DFT results

## (001)-oriented orthorhombic Ba2SnBi2 surface (space group No. 71), 15.3 Å film
GGA-PBEsol results
work function: 1.4 eV

## (0001)-oriented trigonal Mo2Cr surface (space group No. 164), 10.6 Å film
LDA results
work function: 3.8 eV

## Ti4VGa5 (space group P4/mmm), (110) surface, 7.7 Å film
HSE results
work function: 4.1 eV

## Mg2LaSnGe, thin (100)-oriented layer, about 9 Å thick, with Al for the outermost Mg
GGA-PBEsol results
work function: 3.3 eV

## Pt2Cu, thin (001)-oriented layer, about 11 Å thick
LDA results
work function: 6.1 eV

## TaW2SnS8, substitutional Se impurity at the S site (next to 3 W) in a sheet, 1 in 32
GAM results
remark: doubtful
work function: 5.8 eV

## Mg3La4Sc, thin (110)-oriented layer, about 11 Å thick, with Y for the outermost La
rVV10 results
work function: 3.4 eV

## (110)-oriented triclinic HfZr4N surface (space group No. 2), 7.4 Å film
HSE results
work function: 3.6 eV

## (010)-oriented orthorhombic ordered W0.5Mo0.5GeSi surface (space group No. 38), 9.2 Å film
HISS results
work function: 4.4 eV

## (110)-oriented tetragonal TiTa4Mo5 surface (space group No. 123), 9.0 Å film
HSE results
work function: 4.8 eV

## (100)-oriented tetragonal SrAu5Ga surface (space group No. 119), 3.6 Å film
TASK results
remark: doubtful
work function: 4.7 eV

## Hf2TaGe6 (space group C222), (001) surface, 20.7 Å film
HSE03 results
work function: 3.9 eV

## (100)-oriented tetragonal SrRuSi3 surface (space group No. 107), 8.4 Å film
MGGAC results
work function: 3.5 eV

## (010)-oriented monoclinic In2Au2Sn surface (space group No. 11), 4.7 Å film
r2SCAN+SOC results
work function: 4.4 eV

## Hf3TiP4 (space group P3m1), (11-20) surface, 9.0 Å film
HSE results
work function: 4.0 eV

## (110)-oriented monoclinic ruthenium(IV) oxide surface (space group No. 12), 9.0 Å film
TM results
work function: 4.6 eV
measured: RuO2 (P42/mnm): work function = 4.9 eV